Calculated properties

Crystal, Symmetry, Theory, Remark, Intrinsic Seebeck coefficient at 300 K [μV/K], Intrinsic Seebeck coefficient at 600 K [μV/K], Intrinsic Seebeck coefficient at 900 K [μV/K]
Cu2CdSnTe3Se, "Cm, monoclinic", r²SCAN with spin–orbit coupling, "The undoped crystal's own electrons and holes change the coefficient by 10 μV/K or more up to 10¹⁹ per cm³ at 300 K, up to 10²⁰ at 600 K and up to 10²⁰ at 900 K, and the second set's often at heavier doping and lower temperature too. Those values, of which some even have their sign reversed, hang on the gap, and on giving electrons and holes the same relaxation time. r2SCAN usually makes a gap too narrow. HSE06 gives these bands a gap of 0.51 eV", -58, -55, -46